DFT results

Within DFT (LDA), SiH4 (silicon tetrahydride) [#217] (under biaxial strain of -2.4% in the (111) plane, other dimensions fixed) is found to have a hole effective mass mh* harmonically averaged over directions of 0.847 m_0, an E_strain of 1.541 meV per atom and an average in-plane stress (tensile positive) of -0.723 GPa.
CrLaS3 [#148] was studied in DFT-r2SCAN, where its hole effective mass mh* harmonically averaged over directions equals 0.294 m_0 and its largest atomic spin magnetic moment equals 2.946 Bohr magnetons.
Within N12, AlB3N4 [#38] (remark: doubtful) is found to have a hole effective mass mh* harmonically averaged over directions of 1.362 m_0.
Within r²SCAN+D3(BJ), Bi4Mg4CaBa [#67] is found to have a hole effective mass mh* harmonically averaged over directions of 0.265 m_0.
Within TASK, Cd3MgSe4 [#160] is found to have a hole effective mass mh* harmonically averaged over directions of 0.431 m_0.
KScS2 [P63/mmc] was studied in r²SCAN+D3(BJ)+SOC, where its hole effective mass mh* harmonically averaged over directions equals 0.596 m_0.
Within r²SCAN+rVV10, Lu2Cu2SrPbTe6 [Amm2] is found to have a hole effective mass mh* harmonically averaged over directions of 0.664 m_0.
C6HBr2N3O6 [#5] was studied in r²SCAN+rVV10, where its hole effective mass mh* harmonically averaged over directions equals 3.397 m_0.
Within EV93, corundum-type In2O3 [R-3c] (-4.5% uniaxial strain along [1-100], other dimensions held) (remark: doubtful) is found to have a hole effective mass mh* harmonically averaged over directions of 1.367 m_0.
ZnSiSbP [#24] was studied in DFT-PBEsol, where its hole effective mass mh* harmonically averaged over directions equals 0.157 m_0, its isotropic shear modulus μ (Hill approximation) equals 39.43 GPa, its E_Hill equals 99.67 GPa, its Poisson's ratio from the Hill-averaged bulk and shear moduli equals 0.264 and its speed of sound (longitudinal, polycrystalline) equals 5.219 km/s.
Within TASK, BiAu2Ba4P [#47] (remark: doubtful) is found to have a hole effective mass mh* harmonically averaged over directions of 0.175 m_0.
Within TASK, Sr2AsI [R-3m] is found to have a hole effective mass mh* harmonically averaged over directions of 0.955 m_0.
Within DFT-r2SCAN, Bi2LaO4Cl [#123] is found to have a hole effective mass mh* harmonically averaged over directions of 1.042 m_0 and a median of the optical transition energies of 6.697 eV.
Cd3Hg2S5 [Imm2] was studied in DFT (LDA), where its hole effective mass mh* harmonically averaged over directions equals 0.158 m_0.
Within DFT (LDA), KRbC2O2 [#63] (uniaxial [010] strain of -1.5%) (remark: doubtful) is found to have a hole effective mass mh* harmonically averaged over directions of 2.470 m_0.
C4H5N3O2 [#1] (uniaxial [100] strain of -1.5%) was studied in rVV10, where its hole effective mass mh* harmonically averaged over directions equals 1.633 m_0.
Within DFT-PBEsol, Ga3BP4 [Amm2] is found to have a hole effective mass mh* harmonically averaged over directions of 0.229 m_0.
CTe2 (carbon ditelluride) [#62] was studied in r²SCAN+D3(BJ), where its hole effective mass mh* harmonically averaged over directions equals 0.620 m_0.
Within DFT-PBEsol, Zn6S2Te3Se [#1] is found to have a hole effective mass mh* harmonically averaged over directions of 0.254 m_0.
IrKS2 [#194] was studied in SCAN, where its hole effective mass mh* harmonically averaged over directions equals 0.912 m_0.
LaAcBa2O4I2 [#8] was studied in DFT-PBEsol (remark: doubtful), where its hole effective mass mh* harmonically averaged over directions equals 2.303 m_0.
Within LAK, InScO3 [R3m] (remark: doubtful) is found to have a hole effective mass mh* harmonically averaged over directions of 0.806 m_0.
Within rVV10, C26H16O2 [#14] (+2% biaxial strain parallel to (010)) is found to have a hole effective mass mh* harmonically averaged over directions of 1.939 m_0, an E_strain of 0.360 meV per atom and an average in-plane stress (tensile positive) of 0.344 GPa.
Within TASK, GaHg2LiTe4 [#82] is found to have a hole effective mass mh* harmonically averaged over directions of 0.292 m_0.
Mg4SSe2Te [#25] (at a pressure of 2 GPa) was studied in DFT-PBEsol (remark: doubtful), where its hole effective mass mh* harmonically averaged over directions equals 0.630 m_0.
SrB2PtO6 [#148] (under biaxial strain of -3.6% in the (0001) plane, other dimensions fixed) was studied in DFT-r2SCAN, where its hole effective mass mh* harmonically averaged over directions equals 2.065 m_0 and its average in-plane stress (tensile positive) equals -14.88 GPa.
Within DFT-HSE06, Cu4TlRbCl4I2 [#6] (remark: doubtful: two programs disagree under PBEsol) is found to have a hole effective mass mh* harmonically averaged over directions of 5.041 m_0.
Within DFT (LDA), C4Br6 [#166] (at a pressure of 4.5 GPa) is found to have a hole effective mass mh* harmonically averaged over directions of 0.766 m_0.
C2H4N2NiO4 [#14] was studied in r²SCAN+rVV10 (remark: not the ground state), where its hole effective mass mh* harmonically averaged over directions equals 4.706 m_0 and its largest atomic spin magnetic moment equals 1.682 Bohr magnetons.
In2NbVO8 [P2] (on the lattice of In2TaNbO8) was studied in WC (remark: doubtful), where its hole effective mass mh* harmonically averaged over directions equals 3.259 m_0.
Within MS0, C4H10F4GeS2 [P21/c] (at 3 GPa) (remark: doubtful) is found to have a hole effective mass mh* harmonically averaged over directions of 8.314 m_0.
Pb4H6Cl10Si4 [#2] (uniaxial [100] strain of -2.4%) was studied in GLLB-SC (remark: doubtful), where its hole effective mass mh* harmonically averaged over directions equals 6.591 m_0.